{"compound": "ScPt4Au", "space_group": "F-43m", "method": "HSE06 hybrid DFT", "density of states within about 0.4 eV of the Fermi level [states/eV per atom]": 0.421}
{"compound": "orthorhombic Mg3ZrPt2 intermetallic", "space_group": "Pmc2_1", "system": "neutral V_Mg (next to 6 Mg, 4 Pt and 2 Zr), supercell size: 24 atoms, reference: pure elements", "method": "r²SCAN-L", "remark": "doubtful: it includes the strain energy of another functional's geometry", "formation energy [eV]": 1.44}
{"compound": "Ca6La3AlGa2N3", "space_group": "C2/m", "method": "DFT (PBEsol)", "volume [Å³ per atom]": 23.2}
{"compound": "orthorhombic Hf2Cu2GeSiBiSb", "space_group": "I2_12_12_1", "method": "PET-OMat-S (machine-learned potential)", "bulk modulus [GPa]": 94}